Simulation summary

fluorite-type LaH2 [Fm-3m]
functional: r2SCAN meta-GGA
nearest-neighbour La–H distance: 2.45 angstrom

SnSrB12 [Fm-3m, No. 225]
functional: r2SCAN meta-GGA
E(VB) − E(VB−1): 1.16 eV

BaNi6B4 [P-3m1]
functional: r2SCAN meta-GGA
interband part of Im ε(ω) at a photon energy of 3 eV: 10
interband part of Im ε(ω) at a photon energy of 5 eV: 5.2

Y3N2S [P6_3/mmc, No. 194]
functional: r2SCAN meta-GGA
L* value: 52
colour parameter a*: 16
CIE b*: 18
CIELAB chroma C*: 24